Simulation summary

At the DFT (LDA) level, trigonal ZrSnPtSe6 (space group P3m1, #156) (+2% biaxial strain in the (0001) plane) shows an atomic volume of 23 Å3/atom.

According to PET-OMat-S (machine-learned potential), TaPt5 (space group P-62m) has an atomic volume of 16 Å3/atom.

At the DFT-r2SCAN level, NbAlF3 (space group Pm-3m) shows an atomic volume of 15 Å3/atom.

According to DFT-PBEsol, tetragonal Sc8Ru2LiZn (space group I4/mmm, #139) has an atomic volume of 20 Å3/atom.

At the MACE-MPA-0 (machine-learned potential) level, tetragonal ordered ZrW0.5Mo0.5 (space group P4mm, #99) shows an atomic volume of 19 Å3/atom.

At the PET-OMat-S (machine-learned potential) level, monoclinic CoNiSi2 (space group P21, #4) shows an atomic volume of 11 Å3/atom.

According to HSE06+D3, Al6Se5S (space group P3m1) (at 1 GPa) has an atomic volume of 24 Å3/atom.

According to DFT-r2SCAN, CuAgGa2S3Te (space group Cm) (remark: doubtful: two programs disagree under PBEsol) has an atomic volume of 22 Å3/atom.